Simulation summary

InAlP2 (P-4m2) with Te on 6.25% of the P sites (1.4×10²¹ cm⁻³) (ordered alloy, periodic array of neutral dopants, at the undoped r2SCAN lattice, no spin-orbit coupling) was studied in TASK on r2SCAN geometries (remark: not checked against measurements), where its separation above the conduction band edge of the valley at 0.21 of the way from Γ to Z, undoped host equals 0.108 eV and its energy of the conduction valley at R relative to the band edge in the undoped host equals 0.102 eV. InAlP2 (P-4m2) with C on 6.25% of the P sites (1.4×10²¹ cm⁻³) (ordered alloy, periodic array of neutral dopants, at the undoped r2SCAN lattice, no spin-orbit coupling) was studied in r²SCAN (remark: not checked against measurements), where its separation above the conduction band edge of the valley at 0.21 of the way from Γ to Z, undoped host equals 0.134 eV, its Δ(E_valley − E_CBM) on doping for the conduction valley at fraction 0.21 from Γ toward Z equals -0.071 eV, its energy of the conduction valley at R relative to the band edge in the undoped host equals 0.267 eV and its change on doping of the conduction-band valley energy at R relative to EC equals -0.063 eV. Within TASK on r2SCAN geometries, the P-4m2 phase of InAlP2 with beryllium substituted for 3.12% of its indium atoms (3.4×10²⁰ dopants per cm³) (ordered alloy, periodic array of neutral dopants, at the undoped r2SCAN lattice, no spin-orbit coupling) (remark: not checked against measurements) is found to have a separation above the conduction band edge of the valley at 0.21 of the way from Γ to Z, undoped host of 0.109 eV, a Δ(E_valley − E_CBM) on doping for the conduction valley at fraction 0.21 from Γ toward Z of -0.014 eV, an energy of the conduction valley at R relative to the band edge in the undoped host of 0.103 eV and a change on doping of the conduction-band valley energy at R relative to EC of -0.011 eV. Within TASK on r2SCAN geometries, InAlP2 (P-4m2) at a substitutional Sn doping level of 1.4×10²¹/cm³ (12.5% of In positions) (ordered alloy, periodic array of neutral dopants, at the undoped r2SCAN lattice, no spin-orbit coupling) (remark: not checked against measurements; its carriers are neither clearly free nor bound) is found to have a separation above the conduction band edge of the valley at 0.21 of the way from Γ to Z, undoped host of 0.108 eV, a Δ(E_valley − E_CBM) on doping for the conduction valley at fraction 0.21 from Γ toward Z of -0.042 eV and an energy of the conduction valley at R relative to the band edge in the undoped host of 0.102 eV.